K2Sc2SnO6 [C2/m] by r2SCAN => 3p-projected electron count per K site in the occupied bands 6.0, mean energy of the filled potassium 3p states measured from the valence band edge -11.88 eV, 3d-projected electron count per Sc site in the occupied bands 1.2, mean energy of the filled scandium 3d states measured from the valence band edge -1.97 eV, 5s-projected electron count per Sn site in the occupied bands 0.6, mean energy of the filled tin 5s states measured from the valence band edge -5.53 eV
CoTe6O13 [P-1] by r²SCAN+U => 3d-projected electron count per Co site in the occupied bands 7.2, mean energy of the filled cobalt 3d states measured from the valence band edge -2.38 eV, 5s-projected electron count per Te site in the occupied bands 1.4, mean energy of the filled tellurium 5s states measured from the valence band edge -8.49 eV, 5p-projected electron count per Te site in the occupied bands 1.9, mean energy of the filled tellurium 5p states measured from the valence band edge -4.69 eV
SrCuAgAs2 [P4/nmm] by r2SCAN => 4p-projected electron count per As site in the occupied bands 4.1, arsenic 4p band centre (filled states only, Fermi level at zero) -3.21 eV
Tl3AcSb2Te6 [C2/m] by r²SCAN+rVV10 => 6s-projected electron count per Tl site in the occupied bands 1.9, mean energy of the filled thallium 6s states measured from the valence band edge -4.82 eV, 6p-projected electron count per Tl site in the occupied bands 1.1, 6d-projected electron count per Ac site in the occupied bands 1.9, 5f-projected electron count per Ac site in the occupied bands 0.4, mean energy of the filled actinium 5f states measured from the valence band edge -3.46 eV